When BiLaO4 [C2/c] is calculated with MACE-MPA-0 (machine-learned potential), the bulk modulus B0 is 108 GPa.
When a Li dopant on a Zr site in rock-salt zirconium mononitride [Fm-3m] (6.25% Li-doped) is calculated with PBEsol, the near-Fermi-level density of states (DOS, window half-width ≈ 0.4 eV) is 0.311 states/eV per atom.
We ran PBEsol+DMFT on a Na dopant on a Zr site in Ga5MnZr [P4/mmm] (1 out of 4) and found that its largest long-lived d-shell local moment in the paramagnetic state is 1.441 Bohr magnetons and its max. instantaneous d moment is 2.313 Bohr magnetons.
When ordered CdSe0.75Te0.25 [Cm] is calculated with r2SCAN, the mean atomic volume is 30.4 Å3/atom.
We ran r2SCAN on a (11-20)-oriented surface of BiAgYb [P63mc] (9.6 Å thick film) and found that its mean nearest-neighbour (NN) spacing is 2.906 Å, its distance between the top and bottom atomic planes of the slab is 7.692 Å and its minimum distance between any two atoms is 2.856 Å.
When a (100)-oriented surface of GaFe5 [Cmmm] (5.9 Å thick film) is calculated with HSE12, the calculated bandgap is 0.00 eV.
When K2Fr4I3Cl3 [P-3m1] is calculated with PBEsol, the c44 is 9.86 GPa, the E_mix (ref. Fr2KI3 and Fr2KCl3, both P-3m1) is 11.99 meV atom⁻¹, the Poisson's ratio (Hill) is 0.308, the longitudinal wave velocity of the polycrystalline aggregate is 2.107 km/s, the S-wave velocity of the polycrystalline material is 1.110 km/s and the Debye characteristic temperature from elastic data is 103.6 K.
We ran revTPSS on neutral interstitial Hf in Sn2ZrHfS8 [C2/m] (24 atoms per supercell, pure elements as reference) (remark: doubtful: it includes the strain energy of another functional's geometry) and found that its defect formation energy is -3.72 eV.